Calculated properties

According to LDA, MgCdTe2 in P-4m2 (remark: doubtful: it includes the strain energy of another functional's geometry) has a ΔE relative to R3m of 3.01 meV per atom.
According to LAK, 3C-SiC in F-43m (remark: doubtful: it includes the strain energy of another functional's geometry) has a ΔE relative to R3m of -0.05 meV per atom.
At the PBE+D3(BJ) level, MgAl2O4 in Imma (remark: doubtful: it includes the strain energy of another functional's geometry) shows a ΔE relative to R3m of -3.81 meV per atom.
According to GGA-PBEsol, cubic perovskite BaTiO3 has a ΔE relative to R3m of 5.42 meV per atom.
According to GGA-PBEsol, BiMnO3 in Pm-3m (remark: doubtful: it includes the strain energy of another functional's geometry) has a ΔE relative to R3m of 84.05 meV per atom.
According to PET-MAD-S 1.6 (machine-learned potential), BiSb in P63mc has a ΔE relative to R3m of 180.4 meV per atom.
At the AM05 level, 4H-ZnS (initialized in the P63mc phase) (remark: doubtful: it includes the strain energy of another functional's geometry) shows a ΔE relative to R3m of -0.61 meV per atom.
According to WC, SrTiO3 in Amm2 (remark: doubtful: it includes the strain energy of another functional's geometry) has a ΔE relative to R3m of -1.40 meV per atom.
At the LDA level, LiAgO in F-43m (remark: doubtful: it includes the strain energy of another functional's geometry) shows a ΔE relative to R3m of 156.1 meV per atom.